Computed values

RPBE+D3 run on Ge3Si3N8 [P-6], C substituting for N (next to 3 Si), 1 in 16 finished: net spin magnetic moment per cell = 0.999 μB, largest on-site spin moment = 0.366 μB
DFT-HSE06 run on AgI [I-4m2], Te-on-I substitution (TeI), +3% biaxial strain in the (001) plane, 1/16 doping (remark: doubtful) finished: net spin magnetic moment per cell = 1 μB
DFT-PBE run on SiO2 [C2], neutral Si vacancy (site 1 of 2), 36-atom cell finished: net spin magnetic moment per cell = 2 μB, largest on-site spin moment = 0.676 μB
BLYP run on Pb₄SnSe₃Te₂ [Cm], Bi-on-Te substitution (BiTe) (site 2 of 2), substituted fraction x = 1/6 (remark: doubtful: the moment doesn't fit the electron count, so bands are partly filled on this k-mesh) finished: net spin magnetic moment per cell = 0.567 μB, largest on-site spin moment = 0.092 μB
DFT-PBEsol run on Cu2O [Pn-3m], P substituting for O, 1 in 8 (remark: doubtful: the moment doesn't fit the electron count, so bands are partly filled on this k-mesh) finished: net spin magnetic moment per cell = 0.722 μB, largest on-site spin moment = 0.042 μB
DFT-PBEsol run on GeSi2N4 [P21/m], neutral N interstitial, 28-atom cell finished: net spin magnetic moment per cell = 1 μB, largest on-site spin moment = 0.438 μB
DFT (LDA) run on GaAlSb₂ [P3m1], neutral Sb on the Ga site (SbGa), cell size N_atoms = 36 (remark: doubtful) finished: net spin magnetic moment per cell = 0.135 μB, largest on-site spin moment = 0.023 μB
DFT-PBE run on BNbO4 [I41/amd], neutral B vacancy, 36-atom cell (remark: doubtful: the moment doesn't fit the electron count, so bands are partly filled on this k-mesh) finished: net spin magnetic moment per cell = 2.777 μB, largest on-site spin moment = 0.427 μB
RPBE run on AlBN2 [Pmc21], neutral N vacancy (next to 2 Al and 2 B), 64-atom cell finished: net spin magnetic moment per cell = 0.999 μB, largest on-site spin moment = 0.117 μB
DFT-PBEsol run on Al2PSb [Pmm2], Pb substituting for Al (next to 3 P and 1 Sb), 1 in 12 (remark: doubtful) finished: net spin magnetic moment per cell = 0.320 μB, largest on-site spin moment = 0.036 μB
r2SCAN+rVV10 run on SnSi4C5 [R3m], In substituting for Si (site 3 of 4), 1 in 16 (remark: doubtful: the moment doesn't fit the electron count, so bands are partly filled on this k-mesh) finished: net spin magnetic moment per cell = 0.556 μB, largest on-site spin moment = 0.082 μB
DFT-PBE run on BaSrScTaO₆ [F-43m], Pb-on-Sc substitution (PbSc), substituted fraction x = 1/4 (remark: doubtful) finished: net spin magnetic moment per cell = 0.404 μB, largest on-site spin moment = 0.135 μB
RPBE run on Ge3N4 [I-43d], Bi substituting for Ge, 1 in 12 (remark: doubtful: the moment doesn't fit the electron count, so bands are partly filled on this k-mesh) finished: net spin magnetic moment per cell = 0.778 μB, largest on-site spin moment = 0.170 μB
RPBE run on CuAu-ordered InAlAs₂ [P-4m2], neutral As interstitial (Asᵢ), cell size N_atoms = 32 (remark: doubtful) finished: net spin magnetic moment per cell = 0.922 μB
DFT-PBE run on Sn₂Ge₃SiN₈ [C2], neutral vacancy on the N sublattice (VN) (site 2 of 4), cell size N_atoms = 28 (remark: doubtful: the moment doesn't fit the electron count, so bands are partly filled on this k-mesh) finished: net spin magnetic moment per cell = 0.844 μB, largest on-site spin moment = 0.159 μB
DFT-PBE run on Na₃HfF₈ [Cmcm], neutral vacancy on the F sublattice (VF) (next to 2 F and 4 Na), cell size N_atoms = 24 finished: net spin magnetic moment per cell = 1 μB, largest on-site spin moment = 0.473 μB